Task: estimate the ωB97X-D3(BJ) result for the transition state of the gas-phase protolysis MoO2Cl2 + CH3C(O)OH → MoO2(CH3C(O)O)Cl + HCl (singlet-state reaction).
Answer: Mo···Cl separation in the bond undergoing cleavage 2.92 Å, breaking-bond Mo-Cl MBO 0.34, H···O separation in the bond undergoing cleavage 1.59 Å, breaking-bond H-O MBO 0.13, incipient Mo–O bond distance 1.94 Å and Mayer bond index for the forming Mo-O bond 0.65